First-principles data

Si(110), with one H on each top Si atom, recoil ejection of H from the surface, kick 50° from the outward normal at a random open azimuth to the H atom, which has 1 H-Si bond to the surface and is outermost, 1.25 nm² cell at 0 K by r2SCAN molecular dynamics (remark: this method missed its lab check on differences between elements' cohesive energies) -> recoil energy at the ejection threshold 4.03 eV, ratio of threshold recoil energy to frozen-atom removal energy 1.15
hydroxylated MgO(111), with 13.1 bridging OH per nm², recoil ejection of OH from the surface, COM kick to OH along the outward normal, 3 O-Mg bonds to slab, group's O at depth 0.96 Å from topmost atom, A$_{cell}$ = 0.91 nm², T = 0 K by r2SCAN molecular dynamics (remark: not checked against measurements; the fragment may still share charge with the slab where its flight was stopped; the threshold for a recoil of one of its atoms alone could be quite different) -> recoil energy at the ejection threshold 6.82 eV, ratio of threshold recoil energy to frozen-atom removal energy 1.14
initially clean Al(111) with 14.5 H atoms added per nm², recoil ejection of AlH from the surface, COM kick to AlH along the outward normal, 3 Al-H bonds to slab, group's Al at depth 1.58 Å from topmost atom, A$_{cell}$ = 0.83 nm², T = 0 K by r2SCAN molecular dynamics (remark: this method missed its lab check on differences between elements' cohesive energies; the fragment may still share charge with the slab where its flight was stopped) -> minimum recoil energy for the Al to leave as AlH$_{4}$ 4.04 eV
β-Si3N4(0001) with 6.0 NH2 and 6.0 NH per nm², then modified (NH2 replaced by Br: 0.7 per nm²), recoil ejection of Br from the surface, bromine at a depth of 0.28 Å from the slab's highest atom, attached through 1 Br–Si bond, recoiling perpendicularly outward, 0 K, 1.50 nm² cell by r2SCAN molecular dynamics (remark: not checked against measurements; it probably comes clear as an ion, and the cost of making it neutral is counted) -> recoil energy at the ejection threshold 5.81 eV, ratio of threshold recoil energy to frozen-atom removal energy 1.33
AlN(10-10), with one F on each top Al and one H on each top N, recoil ejection of Al from the surface, kick along the outward normal to the Al atom, which has 4 Al-N bonds to the surface and lies 2.45 Å below the highest atom, 0.93 nm² cell at 0 K by r2SCAN molecular dynamics (remark: not checked against measurements; it probably comes clear as an ion, and the cost of making it neutral is counted; it probably has to squeeze past another atom; a weaker kick sends it skimming sideways, and might free it in the end) -> recoil energy at the ejection threshold 22.8 eV, ratio of threshold recoil energy to frozen-atom removal energy 1.63
TiN(100) with O on N sites, 5.6 per nm², starting from the bare surface, recoil ejection of TiO from the surface, kick away from the surface along its normal, on TiO as a whole incl. bridging ligands, 3 Ti-N, 1 Ti-O and 4 O-Ti anchoring bonds, Ti 0.27 Å below the topmost atom, 0.71 nm² cell, 0 K by r2SCAN molecular dynamics (remark: not checked against measurements; the threshold for a recoil of one of its atoms alone could be quite different) -> recoil energy at the ejection threshold 10.9 eV, ratio of threshold recoil energy to frozen-atom removal energy 0.93
initially bare Cu(111), then modified (added O: 6.1 per nm²), recoil ejection of CuO from the surface, kick along the outward normal to the group CuO as a whole with ligands that it shared with its neighbours, which has 9 Cu-Cu and 2 O-Cu bonds to the surface and whose Cu lies 1.13 Å below the highest atom, 0.66 nm² cell at 0 K by r2SCAN molecular dynamics (remark: this method missed its lab check on differences between elements' cohesive energies; a weaker kick sends it skimming sideways, and might free it in the end; the threshold for a recoil of one of its atoms alone could be quite different) -> recoil energy at the ejection threshold 7.61 eV, ratio of threshold recoil energy to frozen-atom removal energy 1.27
initially bare cubic TaN(100), then modified (N replaced by 3 F: 2.6 per nm²), recoil ejection of F from the surface, kick along the outward normal to the F atom, which has 1 F-Ta bond to the surface and is outermost, 0.77 nm² cell at 0 K by r2SCAN molecular dynamics (remark: not checked against measurements; the fragment may still share charge with the slab where its flight was stopped; r2SCAN probably overstates the slab's magnetism) -> recoil energy at the ejection threshold 6.28 eV, ratio of threshold recoil energy to frozen-atom removal energy 1.03